Computed values

KAlHF3 [P4bm] by r²SCAN+rVV10 → formation energy -2.82 eV/atom
antimony sulfobromide [Pnma] by r²SCAN+rVV10 → formation energy -0.52 eV/atom
SrLaNi4P4 [P4/nmm] by r²SCAN → formation energy -0.96 eV/atom
potassium cyanate [Pnma] by r²SCAN → formation energy -1.08 eV/atom
Ca2Mg5Pd3 [P4/mbm] by r²SCAN → formation energy -0.43 eV/atom
K3NbO4 [P63mc] by r²SCAN → formation energy -2.36 eV/atom
TlSbSe2 [R-3m] by r²SCAN+rVV10 → formation energy -0.38 eV/atom
Sr4Zr3(CN2)10 [P21212] by r²SCAN → formation energy -0.77 eV/atom
CoB2N2 [P3m1] by r²SCAN → formation energy -0.88 eV/atom
beta-nickel diarsenide by GGA-PBEsol → formation energy -0.30 eV/atom
ZrOsTe [F-43m] by GGA-PBE → formation energy -0.42 eV/atom
Mo2MnB4 [Immm] by r²SCAN → formation energy -0.38 eV/atom
orthorhombic BaCl2 [Pnma] by r²SCAN → formation energy -2.95 eV/atom; vs measured: formation enthalpy = -858.6 kJ/mol
PtTe [R-3m] by optB86b-vdW → formation energy -0.31 eV/atom
wurtz-stannite Li2CdSnS4 by r²SCAN+rVV10 → formation energy -1.01 eV/atom
SrMgH2F2 [Cmc21] by optB86b-vdW → formation energy -2.16 eV/atom
Na8Ni3Ga4 [P4/nmm] by r²SCAN+rVV10 → formation energy -0.12 eV/atom
CaRe2P2 [I4/mmm] by r²SCAN → formation energy -0.57 eV/atom
Ba2CuSi2P [P3m1] by r²SCAN+rVV10 → formation energy -0.68 eV/atom
K2NaVF6 [Fm-3m] by r²SCAN+U → formation energy -3.19 eV/atom
LaTaN2Se [P4mm] by r²SCAN → formation energy -1.60 eV/atom
Ac2NiPo6 [Amm2] by r²SCAN+rVV10 → formation energy -0.86 eV/atom
In2MoS2 [P3m1] by r²SCAN+rVV10 → formation energy -0.58 eV/atom
Li2CuAl [P42/mmc] by r²SCAN+rVV10 → formation energy -0.10 eV/atom
Rb2Se3 [Cmc21] by r²SCAN+rVV10 → formation energy -0.97 eV/atom
RbHTe [P-3m1] by r²SCAN → formation energy -0.61 eV/atom
Cs2CaSnO4 [P21/m] by r²SCAN → formation energy -2.09 eV/atom
Sr2BeGa2Si [P-6m2] by r²SCAN → formation energy -0.44 eV/atom
AgFe2GaTe4 [I-42m] by r²SCAN+rVV10 → formation energy -0.12 eV/atom
ZrRhGe [P-62m] by r²SCAN → formation energy -0.99 eV/atom
Ra3Ba [Pm-3m] by r²SCAN → formation energy 0.03 eV/atom
MgPdSe [F-43m] by r²SCAN → formation energy -0.72 eV/atom